First-principles data

| crystal | symmetry | theory | remark | formation energy referenced to the P4mm phases of HfZrMoNi and HfZrVNi [meV/atom] |
|---|---|---|---|---|
| tetragonal Hf2 Mo1 Ni2 V1 Zr2 | I4mm | BEEF-vdW | doubtful | 0.942 |